Crystal, Space group, Case, Theory, Computed band gap [eV]
FePtNi10, C2/m, -0.8% uniaxial strain along [010], HISS, 0.00
tetragonal BCaLiN2, "I-4m2, no. 119", -, HSE06, 3.53